cubic PtAg₃ (space group Pm-3m, cubic), +2% isotropic strain within the (111) plane | mBEEF (remark: doubtful) | average Fermi velocity: 9.564 10⁵ m/s
Mg3Sc3Rh2 (space group P-62m) | PBEsol | elastic stiffness coefficient c33: 128.0 GPa | elastic stiffness coefficient c44: 31.15 GPa | Poisson's ratio (Voigt–Reuss–Hill average): 0.339 | longitudinal acoustic velocity (polycrystalline average): 5.254 km s⁻¹ | polycrystalline shear wave velocity: 2.592 km s⁻¹ | θD from elastic constants: 322.9 K
monoclinic InSi₃C₃N (space group Pm, monoclinic) | PET-OMat-S (machine-learned potential) | G_VRH: 135.1 GPa | isotropic Young's modulus in the Voigt–Reuss–Hill (VRH) scheme: 325.5 GPa | Poisson's ratio (Voigt–Reuss–Hill average): 0.204 | Vickers hardness predicted by an empirical model: 20.41 GPa | longitudinal acoustic velocity (polycrystalline average): 9.016 km s⁻¹ | polycrystalline shear wave velocity: 5.497 km s⁻¹
tetragonal Si₃Ge₂Sn (space group I-4m2, tetragonal) | HSE06 | calculated direct gap Eg,dir: 0.787 eV
orthorhombic KLiO (space group Cmce, orthorhombic), [100], [010] shear strain component = +1.5% | LDA | calculated energy gap: 2.97 eV
orthorhombic Cd₂GaPN₄ (space group Pmn2₁, orthorhombic) | LDA (remark: doubtful: it includes the strain energy of another functional's geometry) | formation energy from the elements: -0.46 eV per atom
TiNiCuIn (space group F-43m) | PBEsol | wavenumber of the lowest-lying optical phonon at the Brillouin zone centre (negative if imaginary): 134.1 cm^-1
tetragonal AgAlSiS₄ (space group I-4, tetragonal) | LDA | mh* (harmonic average over directions): 1.015 m0
chalcopyrite copper aluminum selenide, uniaxial [110] strain of +0.75% | PBEsol | wavenumber of the lowest-lying optical phonon at the Brillouin zone centre (negative if imaginary): 61.05 cm^-1
delta-Pd₂Al₃ (space group P-3m1, trigonal) | MEAM (force field) (remark: without LO-TO splitting) | highest optical phonon frequency at Γ: 320 cm^-1
cubic Sr₂LaFeO₆ (space group Fm-3m, cubic), at the lattice parameters of Ba₂LaFeO₆ | EV93 | net magnetic moment μ: 0.30 μB per atom
tetragonal FeAlGe (space group P4/nmm, tetragonal) | LDA (remark: doubtful: it includes the strain energy of another functional's geometry) | formation energy from the elements: -0.34 eV per atom
trigonal Hf₂TiSe₃Te₃ (space group P3m1, trigonal), at p = 0.5 GPa | r2SCAN+D3(BJ) (remark: without LO-TO splitting) | highest optical phonon frequency at Γ: 273 cm^-1
tetragonal Cs₃Ag₂Cl₂Br₃ (space group I4/mmm, tetragonal), uniaxial [110] strain of +1% | PBEsol | average volume per atom: 35.7 Å³/atom
triclinic GaPOSe₂S (space group P1, triclinic) | r²SCAN | formation energy from the elements: -0.82 eV per atom
delafossite copper(I) aluminate (space group R-3m, rhombohedral), +1.6% [11-20] uniaxial strain, lateral dimensions fixed | DD-RSH-CAM | calculated energy gap: 4.37 eV